Relaxed structures from a DFT study of Ti on Si's site at the Si core of the 30° Shockley partial in SiC (F-43m)

They can include metastable forms and reference structures, such as a clean host or a free molecule. Learned potentials proposed many of the starting structures, and made any amorphous part.

The defect in the dipole's cell (C288Si287Ti, charge +1, net moment 1 μB), relaxed in r2SCAN:
576
Lattice="16.4965 -15.1155 0.7512 15.6266 15.1155 -0.6638 0 0 12.3218" pbc="T T T"
C 9.606 7.228 -0.274
Si 20.336 5.351 -0.163
C 20.32 7.227 -0.172
Si 11.401 7.854 -0.192
Si 22.09 7.861 -0.228
C 11.417 9.756 -0.175
C 16.852 2.197 -0.052
Si 13.271 2.825 -0.091
Si 18.612 2.833 -0.074
C 13.222 4.711 -0.143
C 18.571 4.714 -0.122
Si 15.002 5.338 -0.122
C 14.985 7.224 -0.134
Si 16.765 7.851 -0.129
C 16.769 9.737 -0.107
Si 13.217 10.37 -0.116
Si 18.547 10.363 -0.125
C 18.567 12.248 -0.075
C 13.261 12.262 -0.053
Si 11.667 0.3 0.041
Si 16.933 0.312 0.035
Si 15.066 12.902 -0.029
C 9.974 -0.363 0.115
Si 9.987 -2.252 0.229
Si 20.626 -2.194 0.185
C 22.51 -5.344 0.318
C 24.295 -2.789 0.33
Si 8.251 -4.814 0.366
Si 24.301 -4.703 0.386
C 8.272 -2.994 0.359
C 6.462 -5.392 0.452
Si 4.705 -2.234 0.545
Si 26.109 -2.196 0.594
C 4.735 -0.338 0.656
Si 3.048 0.319 0.739
C 26.178 -0.333 0.755
C 31.688 -0.318 0.823
Si 29.933 0.321 0.88
C 3.236 2.21 0.911
Si 5.058 2.819 0.972
Si 26.525 2.903 1.141
C 5.097 4.712 1.057
C 26.544 4.772 1.168
Si 6.903 5.316 1.189
Si 8.706 7.868 1.24
C 7.368 -0.502 1.258
C 8.785 2.145 1.317
C 24.748 2.35 1.258
C 10.524 4.701 1.328
Si 22.991 5.392 1.291
C 22.983 7.256 1.296
Si 10.565 2.808 1.384
Si 21.262 2.852 1.41
C 15.902 4.711 1.427
C 21.234 4.731 1.369
Si 12.312 5.334 1.38
Si 17.675 5.341 1.418
C 12.302 7.227 1.361
C 17.656 7.224 1.407
Si 14.091 7.852 1.402
Si 19.43 7.852 1.379
C 14.102 9.744 1.425
C 19.429 9.731 1.397
Si 15.89 10.371 1.442
C 23.091 -0.308 1.525
Si 24.73 0.527 1.541
C 14.18 2.195 1.474
C 19.513 2.205 1.471
Si 15.949 2.826 1.476
C 15.928 12.263 1.501
Si 17.718 12.896 1.492
C 12.525 -0.325 1.62
C 17.842 -0.319 1.588
Si 9 0.269 1.57
Si 14.279 0.31 1.585
Si 19.592 0.321 1.561
C 14.401 -12.899 1.689
Si 16.188 -12.269 1.667
C 16.231 -10.38 1.729
Si 18.018 -9.754 1.741
Si 16.218 -4.719 1.739
C 16.171 -2.834 1.689
Si 12.608 -2.209 1.706
Si 17.938 -2.204 1.687
Si 12.694 -9.732 1.78
C 12.69 -7.854 1.796
C 18.03 -7.864 1.764
Si 14.465 -7.228 1.765
Si 19.817 -7.241 1.8
C 14.445 -5.346 1.752
C 19.808 -5.348 1.782
Si 10.887 -4.732 1.816
Si 21.592 -4.719 1.83
C 10.854 -2.852 1.78
C 21.553 -2.825 1.768
Si 7.358 -2.303 1.839
Si 23.329 -2.172 1.792
C 23.413 -7.888 1.919
Si 9.135 -7.244 1.897
C 9.123 -5.378 1.908
C 25.215 -5.332 1.962
Si 5.574 -4.763 2.007
C 5.588 -2.893 2.035
Si 27.018 -4.718 2.103
Si 5.797 0.273 2.112
C 27.045 -2.798 2.169
Si 28.889 -2.212 2.247
C 2.187 -0.325 2.272
Si 0.441 0.317 2.318
C 29.095 -0.34 2.395
Ti 27.19 0.268 2.487
C 5.988 2.153 2.503
C 27.384 2.288 2.669
Si 25.662 5.392 2.735
Si 7.816 2.743 2.78
Si 23.885 2.952 2.83
C 7.812 4.663 2.766
C 23.877 4.799 2.818
Si 9.605 5.318 2.84
C 9.606 7.227 2.806
C 22.16 2.228 2.949
C 13.218 4.707 2.938
Si 20.339 5.353 2.917
C 14.985 7.225 2.945
C 20.323 7.231 2.909
Si 11.401 7.854 2.885
Si 22.093 7.869 2.853
C 11.416 9.755 2.902
C 11.482 2.184 2.967
C 16.856 2.198 3.029
Si 13.264 2.819 2.992
Si 18.615 2.833 3.006
C 18.573 4.716 2.959
Si 15 5.336 2.959
Si 16.767 7.853 2.95
C 16.775 9.742 2.972
Si 13.215 10.371 2.967
Si 18.556 10.368 2.954
C 13.255 12.263 3.036
C 18.598 12.259 3.003
C 15.193 -0.32 3.131
C 20.48 -0.311 3.128
Si 11.584 0.302 3.134
Si 16.944 0.313 3.115
Si 22.206 0.339 3.057
Si 15.055 12.901 3.056
C 17.059 -12.902 3.197
Si 18.857 -12.275 3.209
C 13.511 -2.839 3.246
Si 15.27 -2.205 3.218
C 9.79 -0.343 3.216
Si 13.536 -12.254 3.254
C 13.574 -10.365 3.303
C 18.905 -10.383 3.282
Si 20.701 -9.765 3.337
Si 15.352 -9.742 3.279
C 15.356 -7.856 3.301
Si 11.802 -7.231 3.349
Si 17.136 -7.232 3.301
C 11.785 -5.356 3.341
C 17.119 -5.345 3.288
Si 13.551 -4.721 3.294
Si 18.899 -4.721 3.305
C 18.852 -2.833 3.252
Si 9.943 -2.218 3.313
Si 20.623 -2.198 3.268
C 10.031 -7.863 3.41
C 20.719 -7.867 3.355
Si 22.513 -7.245 3.431
C 22.517 -5.334 3.399
C 24.319 -2.759 3.412
C 6.455 -5.374 3.533
Si 8.216 -4.733 3.452
Si 24.311 -4.689 3.467
C 8.178 -2.817 3.451
Si 4.766 -2.243 3.621
Si 26.156 -2.209 3.746
C 4.946 -0.35 3.712
Si 3.146 0.304 3.802
C 31.659 -0.319 3.927
Si 29.911 0.326 3.976
Si 24.775 0.526 3.995
C 3.26 2.198 3.984
Si 5.073 2.809 4.045
C 5.103 4.708 4.13
C 26.338 -0.374 4.192
Si 26.539 2.919 4.232
C 24.779 2.34 4.349
C 26.546 4.783 4.261
Si 6.905 5.315 4.266
Si 8.706 7.867 4.32
C 8.75 2.126 4.416
C 10.517 4.692 4.41
Si 22.991 5.394 4.377
C 12.3 7.223 4.44
C 22.983 7.257 4.377
Si 10.551 2.795 4.471
Si 21.263 2.854 4.491
C 15.903 4.711 4.507
C 21.234 4.732 4.45
Si 12.309 5.329 4.46
Si 17.675 5.341 4.498
C 17.656 7.223 4.487
Si 14.09 7.849 4.481
Si 19.429 7.851 4.46
C 14.103 9.741 4.504
C 19.426 9.729 4.481
Si 15.891 10.37 4.521
C 23.187 -0.268 4.603
Si 14.283 0.31 4.647
C 14.182 2.195 4.552
C 19.513 2.206 4.553
Si 15.95 2.826 4.555
C 15.933 12.26 4.576
Si 17.722 12.896 4.563
Si 16.185 -12.266 4.75
C 12.532 -0.327 4.668
C 17.841 -0.318 4.677
Si 19.59 0.322 4.651
C 14.399 -12.896 4.773
C 16.231 -10.377 4.81
Si 18.018 -9.75 4.822
C 18.032 -7.859 4.845
Si 14.466 -7.227 4.847
C 14.446 -5.344 4.836
Si 16.219 -4.718 4.821
C 10.855 -2.857 4.835
C 16.172 -2.832 4.773
C 21.571 -2.809 4.847
Si 12.609 -2.211 4.774
Si 17.939 -2.203 4.77
Si 8.928 0.261 4.822
Si 12.696 -9.727 4.86
C 12.692 -7.85 4.88
Si 19.82 -7.236 4.881
C 19.813 -5.341 4.862
Si 10.888 -4.735 4.883
Si 21.601 -4.708 4.91
Si 23.356 -2.145 4.875
C 23.415 -7.888 4.997
Si 9.135 -7.245 4.958
C 9.124 -5.381 4.954
C 25.217 -5.333 5.043
Si 5.571 -4.768 5.1
C 5.575 -2.901 5.147
Si 7.335 -2.296 5.101
Si 27.026 -4.74 5.193
C 27.067 -2.851 5.275
Si 28.88 -2.214 5.34
C 2.203 -0.323 5.318
Si 0.454 0.318 5.378
Si 5.72 0.29 5.365
C 29.01 -0.314 5.509
Si 27.27 0.346 5.618
C 5.956 2.177 5.601
C 7.34 -0.49 5.68
C 27.38 2.236 5.738
C 7.806 4.671 5.847
Si 25.657 5.401 5.816
Si 7.797 2.757 5.87
Si 23.891 2.916 5.896
C 23.883 4.779 5.898
Si 9.603 5.319 5.921
C 9.607 7.227 5.886
Si 22.09 7.861 5.934
C 11.499 2.185 6.045
C 22.163 2.232 6.029
C 13.222 4.71 6.017
C 18.571 4.715 6.039
Si 15.001 5.337 6.039
Si 20.337 5.351 5.997
C 14.985 7.224 6.026
C 20.32 7.227 5.989
Si 11.404 7.847 5.969
Si 16.765 7.851 6.031
C 11.423 9.742 5.988
Si 13.22 10.367 6.047
Si 18.547 10.363 6.035
Si 22.26 0.359 6.116
C 16.853 2.198 6.11
Si 13.271 2.825 6.07
Si 18.613 2.833 6.086
C 16.769 9.737 6.053
C 18.567 12.247 6.086
C 13.267 12.261 6.115
Si 15.069 12.897 6.136
C 15.176 -0.318 6.214
C 20.518 -0.304 6.202
Si 11.667 0.3 6.202
Si 16.935 0.313 6.198
C 17.065 -12.902 6.272
Si 13.536 -12.259 6.334
Si 18.863 -12.275 6.284
C 13.5 -2.834 6.327
C 18.86 -2.828 6.331
Si 15.264 -2.203 6.299
Si 20.633 -2.192 6.345
C 9.974 -0.363 6.276
C 13.569 -10.372 6.384
C 18.907 -10.383 6.357
Si 20.704 -9.768 6.414
Si 15.35 -9.745 6.36
C 15.356 -7.858 6.382
C 20.721 -7.868 6.434
Si 11.798 -7.226 6.43
Si 17.137 -7.232 6.382
C 11.776 -5.348 6.422
C 17.122 -5.344 6.369
Si 13.546 -4.717 6.375
Si 18.902 -4.718 6.385
Si 9.987 -2.251 6.389
C 10.021 -7.846 6.493
Si 22.515 -7.245 6.51
C 22.519 -5.333 6.479
Si 8.251 -4.814 6.527
Si 24.313 -4.688 6.546
C 8.272 -2.994 6.52
C 24.322 -2.756 6.494
C 6.462 -5.392 6.613
Si 4.705 -2.234 6.706
Si 26.155 -2.187 6.796
C 4.736 -0.338 6.817
Si 3.05 0.319 6.901
C 31.685 -0.321 6.999
Si 29.937 0.321 7.048
C 26.319 -0.289 7.114
C 3.237 2.21 7.072
Si 5.059 2.819 7.133
C 5.098 4.713 7.218
Si 26.541 2.911 7.298
C 26.545 4.773 7.332
Si 6.903 5.316 7.35
C 7.368 -0.502 7.418
C 24.765 2.338 7.43
Si 8.707 7.866 7.4
C 8.785 2.144 7.477
Si 10.564 2.808 7.545
C 10.524 4.7 7.488
C 21.234 4.731 7.531
Si 12.312 5.331 7.541
Si 22.991 5.391 7.452
C 12.303 7.222 7.523
C 22.983 7.255 7.459
Si 19.43 7.852 7.54
Si 24.761 0.528 7.623
C 14.18 2.196 7.635
C 19.515 2.206 7.633
Si 15.948 2.826 7.637
Si 21.263 2.854 7.57
C 15.902 4.711 7.588
Si 17.674 5.341 7.579
C 17.656 7.224 7.567
Si 14.091 7.85 7.563
C 14.104 9.741 7.587
C 19.429 9.731 7.558
Si 15.892 10.368 7.604
C 23.134 -0.298 7.702
Si 9 0.269 7.731
Si 14.278 0.31 7.746
Si 19.6 0.323 7.723
C 15.932 12.259 7.664
Si 17.721 12.894 7.653
Si 16.191 -12.269 7.829
Si 17.941 -2.203 7.848
C 12.525 -0.324 7.781
C 17.849 -0.317 7.751
C 14.405 -12.9 7.85
C 16.232 -10.379 7.89
Si 18.019 -9.753 7.902
Si 12.695 -9.729 7.939
C 18.032 -7.862 7.925
Si 14.466 -7.228 7.925
C 14.446 -5.345 7.913
C 19.812 -5.345 7.943
Si 16.219 -4.718 7.9
C 10.854 -2.851 7.941
C 16.173 -2.832 7.85
C 21.564 -2.818 7.928
Si 12.608 -2.209 7.867
C 12.69 -7.853 7.957
Si 19.819 -7.239 7.961
Si 10.886 -4.732 7.977
Si 21.598 -4.715 7.991
Si 7.358 -2.303 8
Si 23.345 -2.175 7.959
C 23.414 -7.887 8.079
Si 9.134 -7.242 8.059
C 9.123 -5.377 8.07
C 25.218 -5.333 8.122
Si 5.574 -4.763 8.168
C 5.588 -2.892 8.195
Si 27.025 -4.736 8.264
C 27.064 -2.838 8.332
Si 5.798 0.273 8.273
Si 28.884 -2.22 8.412
C 2.19 -0.326 8.434
Si 0.446 0.316 8.481
C 29.026 -0.321 8.563
Si 27.308 0.344 8.643
C 5.989 2.153 8.664
C 27.385 2.234 8.805
Si 7.816 2.742 8.94
C 7.812 4.662 8.926
Si 25.662 5.391 8.894
Si 23.878 2.945 8.991
C 23.88 4.791 8.979
Si 9.605 5.316 9.001
C 9.606 7.225 8.967
Si 11.402 7.849 9.048
Si 22.091 7.87 9.013
C 11.482 2.183 9.128
C 22.159 2.229 9.112
C 13.218 4.707 9.1
C 18.572 4.716 9.119
Si 15 5.336 9.12
Si 20.337 5.354 9.077
C 14.985 7.224 9.107
C 20.322 7.232 9.069
Si 16.767 7.852 9.112
C 11.418 9.746 9.065
C 16.776 9.74 9.134
Si 13.215 10.368 9.128
Si 18.557 10.368 9.116
Si 22.221 0.348 9.225
C 16.855 2.198 9.189
Si 13.264 2.819 9.153
Si 18.613 2.834 9.166
C 13.256 12.262 9.196
C 18.599 12.258 9.164
Si 15.058 12.896 9.217
C 15.192 -0.32 9.291
C 20.496 -0.31 9.291
Si 11.584 0.302 9.295
Si 16.944 0.313 9.275
C 17.061 -12.903 9.358
Si 13.54 -12.257 9.41
Si 18.858 -12.275 9.371
C 18.905 -10.384 9.443
Si 15.35 -9.745 9.44
C 17.12 -5.345 9.449
C 13.511 -2.839 9.406
C 18.855 -2.831 9.412
Si 15.27 -2.205 9.378
Si 20.627 -2.199 9.429
C 9.79 -0.343 9.376
C 13.568 -10.372 9.463
Si 20.701 -9.765 9.499
C 15.354 -7.858 9.462
C 20.719 -7.867 9.515
Si 11.802 -7.232 9.51
Si 17.136 -7.233 9.462
C 11.785 -5.356 9.502
Si 13.551 -4.721 9.454
Si 18.9 -4.721 9.466
Si 9.943 -2.218 9.474
C 10.03 -7.864 9.571
Si 22.514 -7.245 9.592
C 22.518 -5.334 9.559
Si 8.216 -4.733 9.613
Si 24.313 -4.693 9.627
C 8.178 -2.817 9.612
C 24.324 -2.76 9.573
C 6.454 -5.373 9.694
Si 4.767 -2.243 9.782
Si 26.167 -2.203 9.862
C 4.949 -0.35 9.872
Si 3.15 0.303 9.962
C 26.381 -0.312 10.129
C 31.655 -0.323 10.081
Si 29.912 0.32 10.133
C 3.261 2.198 10.145
Si 5.074 2.808 10.206
Si 24.761 0.52 10.279
C 5.103 4.707 10.291
Si 26.546 2.909 10.379
C 26.548 4.77 10.412
Si 6.905 5.314 10.426
C 24.779 2.33 10.507
Si 22.988 5.394 10.536
C 22.981 7.256 10.535
Si 8.705 7.865 10.48
C 8.75 2.126 10.577
Si 10.551 2.795 10.632
C 10.516 4.692 10.572
C 21.232 4.731 10.61
Si 12.308 5.329 10.623
C 12.3 7.223 10.603
C 17.655 7.223 10.648
Si 14.09 7.849 10.643
Si 19.429 7.851 10.621
C 19.426 9.729 10.642
C 14.182 2.195 10.712
C 19.51 2.205 10.712
Si 15.95 2.826 10.716
Si 21.257 2.854 10.655
C 15.902 4.711 10.668
Si 17.674 5.341 10.659
C 14.103 9.74 10.666
Si 15.891 10.369 10.682
C 15.933 12.259 10.737
Si 17.723 12.896 10.724
C 12.532 -0.328 10.828
C 17.84 -0.318 10.834
C 23.191 -0.282 10.79
Si 14.282 0.309 10.807
Si 19.587 0.322 10.811
C 14.396 -12.901 10.931
Si 16.184 -12.268 10.91
C 16.171 -2.834 10.933
Si 12.608 -2.212 10.934
Si 17.938 -2.204 10.93
C 16.228 -10.379 10.971
Si 18.016 -9.751 10.983
Si 12.696 -9.73 11.021
C 12.69 -7.853 11.04
C 18.03 -7.861 11.006
Si 14.465 -7.228 11.008
Si 19.818 -7.239 11.042
C 14.445 -5.346 10.996
C 19.811 -5.344 11.023
Si 10.887 -4.736 11.043
Si 16.218 -4.719 10.982
C 10.855 -2.857 10.996
C 21.567 -2.814 11.007
Si 23.353 -2.168 11.043
Si 8.928 0.261 10.983
Si 9.134 -7.246 11.119
C 9.124 -5.382 11.115
Si 21.598 -4.714 11.072
C 23.413 -7.89 11.158
C 25.213 -5.338 11.204
Si 5.571 -4.768 11.261
Si 27.019 -4.736 11.344
C 5.576 -2.901 11.309
Si 7.335 -2.296 11.262
C 27.05 -2.841 11.411
Si 28.871 -2.216 11.496
C 2.205 -0.323 11.475
Si 0.456 0.318 11.532
Si 5.721 0.29 11.526
C 28.992 -0.318 11.652
Si 27.245 0.34 11.724
C 7.34 -0.49 11.842
C 5.956 2.177 11.763
C 27.375 2.229 11.89
Si 7.797 2.757 12.032
C 7.806 4.671 12.009
Si 25.656 5.394 11.974
Si 23.881 2.919 12.067
C 23.879 4.781 12.052
Si 9.603 5.319 12.083
C 11.499 2.185 12.206
C 22.155 2.227 12.186
Si 22.242 0.348 12.296
C 17.064 -12.903 12.431
Si 18.862 -12.276 12.445
C 15.174 -0.319 12.374
C 20.501 -0.307 12.357
Si 13.532 -12.262 12.494
C 13.566 -10.375 12.545
C 18.906 -10.385 12.517
Si 15.348 -9.747 12.522
C 15.354 -7.86 12.543
Si 17.135 -7.234 12.543
C 17.12 -5.346 12.529
Si 13.546 -4.719 12.535
Si 18.899 -4.721 12.546
C 13.5 -2.835 12.488
C 18.855 -2.832 12.491
Si 15.263 -2.204 12.459
Si 20.702 -9.771 12.575
C 20.718 -7.873 12.595
Si 11.798 -7.228 12.591
C 11.775 -5.349 12.583
C 10.022 -7.851 12.651
Si 22.511 -7.251 12.671
